crystal & symmetry & case & method & work function [eV] \\
\hline
orthorhombic Ti5Pd intermetallic & Cmmm & (100) face, 8.7 Å thin film & vdW-DF-cx & 4.30 \\